rev-vdW-DF2 run on orthorhombic LaBi2Te (No. 63) finished: density = 8.49 g/cc, D(EF) = 0.41 per eV per atom
r2SCAN+rVV10 run on monoclinic NaBeF3 (No. 14) finished: density = 2.56 g/cc, energy above the convex hull of competing phases = 26 meV/atom, crystal binding energy relative to isolated atoms = 4.87 eV atom⁻¹
r2SCAN+rVV10 run on monoclinic RhBr3 (No. 12) finished: density = 5.50 g/cc, energy above the convex hull of competing phases = -563 meV/atom, crystal binding energy relative to isolated atoms = 3.13 eV atom⁻¹; vs experiment: density = 5.56 g/cm³ (monoclinic)
DFT (r2SCAN) run on tetragonal BaCu2Ge2 (No. 139) finished: density = 6.78 g/cc, energy above the convex hull of competing phases = 37 meV/atom, crystal binding energy relative to isolated atoms = 3.86 eV atom⁻¹, D(EF) = 0.37 per eV per atom
DFT (r2SCAN) run on tetragonal K2Zn(N3)4 (No. 121) finished: density = 2.01 g/cc, energy above the convex hull of competing phases = 197 meV/atom, crystal binding energy relative to isolated atoms = 3.96 eV atom⁻¹
DFT (PBEsol) run on triclinic Sc2Zr3S7 (No. 2) finished: density = 4.23 g/cc, D(EF) = 0.39 per eV per atom
DFT (r2SCAN) run on tetragonal CsCaTaO4 (No. 82) finished: density = 3.85 g/cc, energy above the convex hull of competing phases = 118 meV/atom, crystal binding energy relative to isolated atoms = 6.04 eV atom⁻¹
r2SCAN+rVV10 run on tetragonal Li2SbBr4 (No. 139) finished: density = 4.10 g/cc, energy above the convex hull of competing phases = 162 meV/atom, crystal binding energy relative to isolated atoms = 2.79 eV atom⁻¹, D(EF) = 0.13 per eV per atom
DFT (r2SCAN) run on Sr6GaGe (P-6) finished: density = 3.60 g/cc, energy above the convex hull of competing phases = 42 meV/atom, D(EF) = 0.41 per eV per atom
vdW-DF-cx run on trigonal BaPb2Cl6 (No. 150) finished: density = 5.22 g/cc, energy above the convex hull of competing phases = 23 meV/atom
DFT (LDA) run on cubic Nb6PdAu (No. 200) finished: density = 10.66 g/cc, D(EF) = 1.40 per eV per atom
DFT (r2SCAN) run on rhombohedral TiMoH4 (No. 166) finished: density = 5.78 g/cc, energy above the convex hull of competing phases = 23 meV/atom, crystal binding energy relative to isolated atoms = 3.53 eV atom⁻¹, D(EF) = 0.38 per eV per atom